According to PBEsol, rhombohedral YScCSe (R3m) has a bulk modulus of 111 GPa.
At the PET-OMat-S (machine-learned potential) level, orthorhombic Mg5MnPt6 (Immm) shows a bulk modulus of 128 GPa.